Computed values

compound	space group	case	theory	calculated electronic band gap [eV]
RuMo7	Im-3m	in the V7Ru lattice	PBEsol	0.00
Pt2TiS2Se4	P-3m1	(0001)-plane biaxial strain: +2%, cell clamped out of plane	r2SCAN+D3(BJ)	0.00